First-principles data

Calculations on a surface Zr atom (bonded to 6 O, and to O of the adsorbate; 1.5 Å below the adsorbate-free surface's top heavy atom) beside intact adsorbed EtCOOH on hydroxylated monoclinic ZrO2(-111), with 4.5 bridging OH per nm² (coverage 0.75 per nm²) with r²SCAN on r²SCAN+rVV10 geometries (remark: at best metastable, as a reacted form is lower; a bond of the surface opens) yield a Bader atomic charge q(Zr) in the electronic ground state of 2.69 e and a final-state Bader charge of Zr, including the core-hole charge of 2.75 e.